Simulation summary

At the transition-state theory on optB88-vdW//r²SCAN+rVV10 level, the reaction W(CO)6 → W(CO)5* + CO on a-SiO2 (4.1 OH/nm²) (1.45 nm² supercell, gas pressure 10 Pa) (remark: r2SCAN+rVV10 missed its lab check on sticking probabilities; one patch of a glass that a learned potential made; the slab has a lower form) shows a common logarithm of the net per-site reaction rate in s⁻¹ at 150 °C, competition from other reactions ignored of -5.3, a common logarithm of the net per-site reaction rate in s⁻¹ at 250 °C, competition from other reactions ignored of -4.4, a common logarithm of the net per-site reaction rate in s⁻¹ at 350 °C, competition from other reactions ignored of -3.8 and a common logarithm of the net per-site reaction rate in s⁻¹ at 450 °C, competition from other reactions ignored of -3.3.